Relaxed structures from a DFT study of a free-standing 1.1 nm thick (100) film of TaN (Fm-3m); 5 atomic layers

They can include metastable forms, forms that only their symmetry keeps from distorting, and reference structures, such as a clean host or a free molecule. Many lattices were held, and may come from another functional.

A film (5 N and 5 Ta atoms), relaxed in PBEsol:
10
Lattice="3.111 0 0 0 3.111 0 0 0 23.8" pbc="T T F"
N 1.599 1.583 7.365
Ta 0.031 0.017 7.705
N 0.083 0.059 9.725
Ta 1.641 1.615 9.701
Ta 2.989 3.026 11.839
N 1.429 1.466 11.903
N 0.056 0.038 13.981
Ta 1.613 1.595 14.095
Ta 3.096 3.097 16.048
N 1.55 1.55 16.411

A film (5 N and 5 Ta atoms), relaxed in PBEsol:
10
Lattice="3.111 0 0 0 3.111 0 0 0 23.8" pbc="T T F"
N 1.556 1.556 7.366
Ta 0 0 7.708
Ta 1.556 1.556 9.685
N 0 0 9.753
Ta 0 0 11.9
N 1.556 1.556 11.9
N 0 0 14.047
Ta 1.556 1.556 14.115
Ta 0 0 16.092
N 1.556 1.556 16.434

A film (5 N and 5 Ta atoms), relaxed in r2SCAN:
10
Lattice="3.111 0 0 0 3.111 0 0 0 23.8" pbc="T T F"
N 1.642 1.611 7.309
Ta 0.066 0.037 7.643
N 0.162 0.137 9.659
Ta 1.705 1.679 9.679
Ta 3.02 3.03 11.776
N 1.469 1.477 11.942
N 0.016 0.015 13.967
Ta 1.567 1.567 14.192
Ta 2.99 3.018 16.106
N 1.451 1.476 16.503
